crystal  space group  method  bulk modulus [GPa]
InGeTe$_2$  R$\bar{3}$m  r²SCAN+rVV10  53